First-principles data

Q: What does GAM give for copper aluminum oxide (space group R-3m, rhombohedral)?
A: The median energy of optical transitions is 6.044 eV.

Task: estimate the HSE06 hybrid DFT result for Na2TlBiIBr5 (space group P1) (remark: doubtful: it includes the strain energy of another functional's geometry).
Answer: ΔH_mix relative to Na2TlBiI6 (R3) and Na2TlBiBr6 (R3) 6.441 meV atom⁻¹

Q: What does DFT (PBEsol) give for Ge2Sn5Si (space group Cmm2) (+3% biaxial strain in the (001) plane, other dimensions held) (remark: without LO-TO splitting)?
A: The highest-frequency Γ mode without LO–TO splitting is 308 1/cm.

Task: estimate the HSE06 hybrid DFT result for HgLi2SiSe2Te2 (space group Fmm2, orthorhombic) (+1.2% shear strain between [010] and [100]).
Answer: computed Eg (direct) 1.359 eV, energy relative to the unstrained structure 0.116 meV atom⁻¹ and shearing stress 0.115 GPa

Task: estimate the RPA@r2SCAN result for LiNaTe (space group F-43m, cubic).
Answer: formation energy per atom -1.1 eV atom⁻¹

Task: estimate the r2SCAN-L result for TaHfCSb (space group P-6m2, hexagonal).
Answer: average DOS within approximately ±0.2 eV of the Fermi level 0.343 states/eV per atom

Task: estimate the SevenNet-l3i5 (machine-learned potential) result for HfCdAs2 (space group R-3m, rhombohedral) (on the lattice of MgHfAs2).
Answer: lowest zone-center optical phonon frequency (negative if imaginary) 67.76 1/cm

Q: What does r2SCAN+rVV10 give for W2VHf (space group Cmmm, orthorhombic) (on the lattice of NbVW2)?
A: The average DOS within approximately ±0.2 eV of the Fermi level is 0.899 states/eV per atom and the mean magnitude of the group velocity on the Fermi surface is 4.370 10⁵ m/s.

Task: estimate the DFT (PBEsol) result for Al3CuFe2 (space group P4/mmm, tetragonal).
Answer: C13 125.5 GPa, C33 244.7 GPa, C44 127.1 GPa, maximum site-projected spin moment 0.183 Bohr magnetons, Poisson's ratio (Voigt–Reuss–Hill average) 0.267 and longitudinal sound velocity vl (polycrystalline) 7.027 km/s

Task: estimate the DFT (PBEsol) result for ScAg2NaCl6 (space group R-3, rhombohedral) (-2% uniaxial strain along [1-100]) (remark: without LO-TO splitting).
Answer: highest-frequency Γ mode without LO–TO splitting 283 1/cm

Q: What does DSH give for Hg2CdMg3Se6 (space group C2/m, monoclinic) (on the lattice of Mg3CdHg2S6)?
A: The computed Eg is 2.1 eV.

Task: estimate the r2SCAN meta-GGA result for Cs2LiRhCl6 (space group P-3m1) (remark: doubtful).
Answer: CBM effective mass 2.07 m_0